amorphous InGaZnO4 (cooled at 270 K/ps), In atom (with a share of the trapped electrons; neighbours O at 2.07, 2.19, 2.19, 2.23 and 2.41 Å; nearest metal In at 2.84 Å; 3.82 Å from the defect) at an O vacancy holding one H (charge -1; as H on metal; the missing O was bonded to 2 In and 1 Zn; nearest metals In at 1.9 Å, In at 2.0 Å, In at 2.6 Å, Ga at 3.2 Å and Ga at 3.3 Å) by DFT (r2SCAN) (remark: such values missed their lab check, which had only other elements; a learned potential made the glass; metals trap two of the electrons, and in HSE06 such forms are almost never as stable as charge +1; includes a lasting rearrangement of the glass) => ¹¹⁵In nuclear quadrupole coupling constant (C_Q) -127 MHz, electric-field-gradient (EFG) asymmetry η 0.37